1. Ti$_{16}$Ni$_{48}$C [No. 225], treated as non-magnetic: DFT-r2SCAN energy of formation -0.4 eV/atom
2. NaAu$_3$Hf$_2$O$_6$ [No. 12]: an optimally tuned hybrid (PBE-based, with a spin-orbit correction) calculated excess of the least direct gap over the band gap, by the optimally tuned hybrid 0.10 eV
3. GaAs$_3$O$_9$ [No. 15]: r²SCAN+U shear modulus 36 GPa, Young's modulus 91 GPa
4. ordered SrNdGa$_{0.75}$Al$_{0.25}$O$_4$ [No. 5]: DFT-r2SCAN (remark: 4f moments left out) net moment 0.0 μB/atom
5. CoSeS(110) [No. 198]: DFT-r2SCAN surface energy 0.8 J/m2
6. ordered In$_{0.25}$Ga$_{0.5}$Al$_{0.25}$As [No. 121]: HSE06+D3 volume 23 Å³/atom
7. Sc$_2$SnTe [No. 129]: DFT-r2SCAN shear modulus 25 GPa, Young's modulus 66 GPa
8. Y$_2$ZrN$_3$ [No. 164]: DFT-r2SCAN volume 14 Å³/atom
9. MoZn$_4$In$_7$Sn$_4$Sb$_{15}$Br [No. 1]: r²SCAN+rVV10 volume 32 Å³/atom
10. Mg$_5$CdS$_6$ [No. 12]: DFT-r2SCAN bulk modulus 80 GPa
11. IrSi [P21/c]: DFT-r2SCAN energy of formation -0.6 eV/atom; vs experiment: IrSi (Pnma): formation enthalpy = -134 kJ/mol, or -0.694 eV/atom (298 K)
12. Mo$_6$Os [No. 12]: DFT-r2SCAN volume 15 Å³/atom